Calculated properties

GaxSc1−xTaO4 (x = 0.35) (P2/c), substitutionally disordered alloy
functional: HSE
conduction band edge near k = (0.37, 0, −0.1) relative to the VBM: 6.11 eV

orthorhombic BaYAuS3 (Cmcm), missing sulfur atom, Wyckoff site 8f, x = 0, y = 0.37, z = 0.55
functional: r²SCAN with HSE06 band edges
remark: further charges may be stable; By its imaginary polar vibration the perfect crystal would distort at 0 K, and these numbers are for the undistorted form
(2+/0) defect level above the top of the valence band: 0.60 eV
(2+/0) defect level below the bottom of the conduction band: 1.89 eV

okayamalite (Ca2SiB2O7), hydrogen interstitial
functional: HSE
(+/−) defect level above the top of the valence band: 4.36 eV
(+/−) defect level below the bottom of the conduction band: 3.37 eV

PdTe2O5 (C2/c), (110) surface, ending in Te (out of TeO2) over O, 2 O (out of TeO2) and Te, from the bulk band edges
functional: HSE
EA: 2.9 eV